Simulation summary

Q: What does DFT (r2SCAN) give for InAs (space group F-43m) (under a constant hydrostatic pressure of 8 GPa, in tension along [100], other stresses relaxed, stress and strain counted from the hydrostatic state) (remark: past the first instability in r2SCAN)?
A: The separation of the indium–arsenic neighbours most extended by the load at 32.5% applied tensile strain is 2.689 Å.